reaction Ru(PhEt)(chd)* + O* → Ru(cyclo[CH2CHCHCHCHCH])(PhEt)* + OH* on Ru(0001), PhEt: ethylbenzene, chd: 1,3-cyclohexadiene by rev-vdW-DF2 → stretched C-H bond length in the TS geometry (bond breaking) 1.61 Å, hydrogen-oxygen distance in the activated complex (bond being formed) 1.08 Å, ν‡ (magnitude of the imaginary frequency, fixed slab) 503 cm-1, net Bader charge on the adsorbate in the activated complex -0.58 e, ZPE correction to Ea,fwd -0.17 eV
reaction MoH2Cp2* → MoH2(cyclo[CCHCHCHCH])(Cp)* + H* on Mo(110) precovered with 1.1 (Cp) per nm², 1.75 nm² cell by rev-vdW-DF2 → stretched C-H bond length in the TS geometry (bond breaking) 1.53 Å, ν‡ (magnitude of the imaginary frequency, fixed slab) 1122 cm-1, net Bader charge on the adsorbate in the activated complex -1.69 e, ZPE correction to Ea,fwd -0.17 eV
MoSi2(10-11) surface reaction CH3CH2CH2CH2* → CH3CH2CH2CH* + H* (hexagonal crystal structure, Si-terminated slab) by rev-vdW-DF2 → stretched C-H bond length in the TS geometry (bond breaking) 1.66 Å, ν‡ (magnitude of the imaginary frequency, fixed slab) 898 cm-1, net Bader charge on the adsorbate in the activated complex -0.99 e, ZPE correction to Ea,fwd -0.16 eV
reaction cod* → cyclo[CH2CH2CHCHCH2CHCHCH]* + H* on Rh(111), cod: 1,5-cyclooctadiene by rev-vdW-DF2 → stretched C-H bond length in the TS geometry (bond breaking) 1.33 Å, ν‡ (magnitude of the imaginary frequency, fixed slab) 293 cm-1, net Bader charge on the adsorbate in the activated complex -0.09 e, ZPE correction to Ea,fwd -0.11 eV
*CCHCHCCCHO + *O → *CCHCHCCCO + *OH on Ir(211) by rev-vdW-DF2 → stretched C-H bond length in the TS geometry (bond breaking) 1.42 Å, hydrogen-oxygen distance in the activated complex (bond being formed) 1.20 Å, ν‡ (magnitude of the imaginary frequency, fixed slab) 1389 cm-1, net Bader charge on the adsorbate in the activated complex -1.43 e, ZPE correction to Ea,fwd -0.15 eV
*CHCHCHCHCH → *CHCHCHCCH + *H over Cu(111) by rev-vdW-DF2 (remark: the barrier may be too low, as DFT didn't follow the whole path) → stretched C-H bond length in the TS geometry (bond breaking) 1.72 Å, ν‡ (magnitude of the imaginary frequency, fixed slab) 613 cm-1, net Bader charge on the adsorbate in the activated complex -0.95 e, ZPE correction to Ea,fwd -0.18 eV
HCHO(a) → HCO(a) + H(a) on IrAl(110)-Al/Ir by rev-vdW-DF2 → stretched C-H bond length in the TS geometry (bond breaking) 1.16 Å, ν‡ (magnitude of the imaginary frequency, fixed slab) 193 cm-1, net Bader charge on the adsorbate in the activated complex -0.83 e, ZPE correction to Ea,fwd -0.09 eV
the reaction HCO* → CO* + H* on Al-terminated Al3Ta(110) by rev-vdW-DF2 → stretched C-H bond length in the TS geometry (bond breaking) 1.61 Å, ν‡ (magnitude of the imaginary frequency, fixed slab) 904 cm-1, net Bader charge on the adsorbate in the activated complex -1.96 e, ZPE correction to Ea,fwd -0.14 eV
the reaction iPr-amd* → CH3CH(CH2)NC(CH3)NCH(CH3)CH3* + H* on Al-terminated θ-CuAl2(001), iPr-amd: N,N'-diisopropylacetamidinate by rev-vdW-DF2 → stretched C-H bond length in the TS geometry (bond breaking) 1.56 Å, ν‡ (magnitude of the imaginary frequency, fixed slab) 1238 cm-1, net Bader charge on the adsorbate in the activated complex -1.97 e, ZPE correction to Ea,fwd -0.19 eV
the reaction W((CH3)3CN)2* + O* → W(CH3C(CH2)(CH3)N)((CH3)3CN)* + OH* on W(110) by rev-vdW-DF2 → stretched C-H bond length in the TS geometry (bond breaking) 1.50 Å, hydrogen-oxygen distance in the activated complex (bond being formed) 1.19 Å, ν‡ (magnitude of the imaginary frequency, fixed slab) 1158 cm-1, net Bader charge on the adsorbate in the activated complex -2.60 e, ZPE correction to Ea,fwd -0.16 eV